With hybrid DFT (HSE06), we obtain for a pair made of a Sr substitutional on Zr and the H interstitial in monoclinic ZrO2 (remark: the host may rearrange around Sr_Zr–H_i(+2); a lower state of Sr_Zr–H_i(+2) may be missing; the host may rearrange around Sr_Zr–H_i(+1)) a (1+/2+) defect level above the top of the valence band of 0.45 eV and a (1+/2+) defect level below the bottom of the conduction band of 4.76 eV.

With r2SCAN with HSE06 band edges, we obtain for an O interstitial in ZrTiO4 (space group P2/c) (remark: further charges may be stable) a (0/2+) defect level above the top of the valence band of 0.98 eV, a (0/2+) defect level below the bottom of the conduction band of 3.77 eV, a (2-/0) defect level above the top of the valence band of 2.32 eV and a (2-/0) defect level below the bottom of the conduction band of 2.43 eV.

Calculations on a F substitutional on Se in InAsSe3 (space group C2/m) (Wyck. 4i, x/a = 0.32, y/b = 0, z/c = 0.41) with hybrid DFT (HSE06) yield a (0/1+) defect level above the top of the valence band of 0.83 eV and a (0/1+) defect level below the bottom of the conduction band of 0.05 eV.

Calculations on a N substitutional on O in InGaZnO4 (space group P2/m) (ordered alloy phase) with PBE0 yield a (1-/0) defect level above the top of the valence band of 2.51 eV.